Calculated properties

gas-phase insertion reaction of SiCl2 with IrH(CO)4 giving Ir(SiHCl2)(CO)4 by PBE0-D3(BJ) on a saddle from the learned potential OrbMol-v2 (remark: not checked against measurements; DFT didn't confirm this saddle) -> transition-state electronic energy relative to the separated reactants (singlet path) 95.9 kJ/mol
gas-phase reaction RhH(CO)4 + HBr → RhBr(CO)4 + H2 by PBE0-D3(BJ) on a saddle from the learned potential OrbMol-v2 (remark: not checked against measurements; DFT didn't confirm this saddle) -> transition-state electronic energy relative to the separated reactants (singlet path) 121.5 kJ/mol